DFT results

gas-phase reaction Ir(MeCp)(cod) → Ir(MeCp) + cod, cod: 1,5-cyclooctadiene by ωB97M(2)//PBE0-D3(BJ) (remark: not checked against measurements) → enthalpy of reaction at 298 K 536.9 kJ mol⁻¹
the gas-phase reaction Zr(CH3O)(MeCp)2(CH3) → Zr(CH3O)(MeCp)2 + CH3 by optB88-vdW//PBE0-D3(BJ) (remark: not checked against measurements) → enthalpy of reaction at 298 K 246.7 kJ mol⁻¹
gas-phase reaction Zn(OtBu)2 + NH3 → Zn(NH2)(OtBu) + tBuOH by CCSD(T)//PBE0-D3(BJ) (remark: not checked against measurements) → enthalpy of reaction at 298 K 24.0 kJ mol⁻¹
gas-phase reaction GeH3(vinyl) → GeH2 + C2H4 by r2SCAN-D4//PBE0-D3(BJ) (remark: not checked against measurements) → enthalpy of reaction at 298 K 151.6 kJ mol⁻¹
gas-phase reaction HfCpCl3 + Si(O)(OSiH3)2 → Hf(OSi(OSiH3)2(cyclo[CHCHCHCHCH]))Cl3, second reactant: a molecular model of a silanone, which is an Si=O; surface modeled: silica by PBE0-D3(BJ)//ωB97X-D3(BJ) (remark: not checked against measurements; the new group bends back onto the metal, which a surface may not allow) → ΔH$_{rxn}$ at 298 K -228.3 kJ mol⁻¹
the gas-phase reaction Bi(iPr)3 → BiH(iPr)2 + propene by ωB97M(2)//PBE0-D3(BJ) (remark: not checked against measurements) → enthalpy of reaction at 298 K 94.8 kJ mol⁻¹
gas-phase reaction Al(N(CH3)2)(C2H5)2 → AlH(N(CH3)2)(C2H5) + C2H4 by ωB97M(2)//PBE0-D3(BJ) (remark: the same calculation in ωB97M-V missed its lab check) → enthalpy of reaction at 298 K 116.5 kJ mol⁻¹
gas-phase reaction MoOF4 + H2 → Mo(O)HF3 + HF by PBE0-D3(BJ) (remark: not checked against measurements) → enthalpy of reaction at 298 K 98.9 kJ mol⁻¹, reaction entropy at 298 K and 1 bar 38 J/(mol K)
vapor-phase conversion of RhCl(PF3)2 and Al(CH3)3 into Rh(CH3)(PF3)2 and Al(CH3)2Cl by exchange of ligands by PBE0-D3(BJ)//ωB97X-D3(BJ) (remark: not checked against measurements) → ΔH$_{rxn}$ at 298 K -41.6 kJ mol⁻¹
the gas-phase reaction Ge(iPr)4 → GeH(iPr)3 + propene by r2SCAN-D4//PBE0-D3(BJ) (remark: not checked against measurements) → enthalpy of reaction at 298 K 93.8 kJ mol⁻¹
gas-phase reaction P(OiPr)3 → PH(OiPr)2 + Me2CO by r2SCAN-D4//PBE0-D3(BJ) (remark: not checked against measurements) → enthalpy of reaction at 298 K 121.6 kJ mol⁻¹
the gas-phase reaction Hf(MeCp)2Me(OMe) + H2O → Hf(MeCp)Me(OH)(OMe) + MeCpH by ωB97M(2)//PBE0-D3(BJ) (remark: not checked against measurements) → enthalpy of reaction at 298 K 24.8 kJ mol⁻¹
gas-phase ligand-exchange reaction TiBr$_4$ + AlH(CH$_3$)$_2$ → TiHBr$_3$ + Al(CH$_3$)$_2$Br by PBE0-D3(BJ)//ωB97X-D3(BJ) (remark: not checked against measurements) → ΔH$_{rxn}$ at 298 K 5.9 kJ mol⁻¹
gas-phase reaction SiI3OCH(CH3)2 → CH3CHCH2 + SiI3OH by RPBE//PBE0-D3(BJ) (remark: not checked against measurements) → enthalpy of reaction at 298 K 29.8 kJ mol⁻¹
gas-phase ligand-exchange reaction AlF$_3$ + AlI$_3$ → AlF$_2$I + AlFI$_2$ by PW6B95-D3(BJ)//ωB97X-D3(BJ) (remark: not checked against measurements) → ΔH$_{rxn}$ at 298 K 4.7 kJ mol⁻¹
gas-phase abstraction pathway from WOCl$_4$ + SiH$_3$ to WOCl$_3$ + SiH$_3$Cl by PBE0-D3(BJ)//ωB97X-D3(BJ) (remark: the same calculation in ωB97M-V missed its lab check on transition metals' reaction enthalpies; strong spin-orbit coupling is left out) → ΔH$_{rxn}$ at 298 K -160.7 kJ mol⁻¹